DFT results

crystal	symmetry	system	method	remark	magnetic moment [μ_B/atom]
trigonal Li2ReBr6	P-31m	sheet, layer count 2	DFT-r2SCAN	not the ground state	0.33
orthorhombic Mn3P (001) surface	Cmcm	t_film = 3.4 Å	DFT-HSE06	not the ground state	3.20
Nb2CrFeRu2	C2/m	-	SCAN+rVV10	doubtful	0.24
orthorhombic Co5Pt6Cu (010) surface	Cmmm	t_film = 11.4 Å	DFT-r2SCAN	-	1.06